Simulation summary

Calculations on the loss of OH from Si(OH)2 to give Si(OH) in the gas phase with PBE0-D3(BJ)//ωB97X-D3(BJ) (remark: not checked against measurements) yield a bond dissociation energy at 0 K of 5.18 eV.

Calculations on the gas-phase dissociation ZrF4(SMe2) → ZrF4 + Me2S with r2SCAN-D4//ωB97X-D3(BJ) (remark: not checked against measurements) yield a bond dissociation energy at 0 K of 0.73 eV.

Calculations on the gas-phase dissociation SnMe2(OH)2 → SnMe(OH)2 + CH3 with PBE0-D3(BJ)//ωB97X-D3(BJ) (remark: not checked against measurements) yield a bond dissociation energy at 0 K of 2.79 eV.

Calculations on the loss of H2O from InH2(OH2) to give InH2 in the gas phase with PBE0-D3(BJ)//ωB97X-D3(BJ) (remark: not checked against measurements) yield a bond dissociation energy at 0 K of 0.34 eV.

Calculations on the gas-phase dissociation RhCp(CO)(OH2) → Rh(CO)(OH2) + Cp with ωB97M-V//ωB97X-D3(BJ) (remark: not checked against measurements) yield a bond dissociation energy at 0 K of 2.78 eV.

With r2SCAN-D4//ωB97X-D3(BJ), we obtain for the gas-phase dissociation 1,4-C6H4F2 → C6H3F2 (SMILES Fc1[c]cc(F)cc1) + H (parent molecule: 1,4-difluorobenzene) (remark: not checked against measurements) a bond dissociation energy at 0 K of 4.69 eV.

With ωB97M-V//ωB97X-D3(BJ), we obtain for the gas-phase dissociation IrI → Ir + I (remark: not checked against measurements; includes a large, rough spin-orbit shift) a bond dissociation energy at 0 K of 2.57 eV.

Calculations on the gas-phase dissociation La(vinyl)Cl2 → LaCl2 + C2H3 with ωB97M-V//ωB97X-D3(BJ) (remark: not checked against measurements) yield a bond dissociation energy at 0 K of 3.55 eV.

Calculations on the gas-phase dissociation InMe(iPr) → InMe + iPr with CCSD(T)//ωB97X-D3(BJ) (remark: not checked against measurements) yield a bond dissociation energy at 0 K of 0.71 eV.

Calculations on the gas-phase dissociation Ru(iPrCp)2 → Ru(iPrCp) + iPrCp with ωB97M-V//ωB97X-D3(BJ) (remark: not checked against measurements) yield a bond dissociation energy at 0 K of 5.97 eV.

Calculations on the gas-phase dissociation FeCp(CO) → FeCp + CO with ωB97M-V//ωB97X-D3(BJ) (remark: not checked against measurements; a ground state's spin is unsure) yield a bond dissociation energy at 0 K of 1.68 eV.

With ωB97M-V//ωB97X-D3(BJ), we obtain for the gas-phase dissociation SnCl4(NMe3) → SnCl3(NMe3) + Cl (remark: not checked against measurements) a bond dissociation energy at 0 K of 3.37 eV.